crystal, theory, valence offset (film less substrate) [eV], conduction offset (film less substrate) [eV]
I-42d AgAlS2(101) on P63/mmc BN(0001), r2SCAN+rVV10 with HSE06 band edges, 0.340, -1.99
Fm-3m CaSe(100) on Amm2 La4O4Se3(100), r2SCAN+rVV10 with HSE06 band edges, 0.316, 0.933
trigonal SrSb₂O₆(101̄2)/monoclinic TaON(100) interface, r2SCAN+rVV10 with HSE06 band edges, -1.62, 0.155
C2/m In2Ge2O7(010) on C2/c BiVO4(11-1), r2SCAN+rVV10 with HSE06 band edges, -1.39, -0.651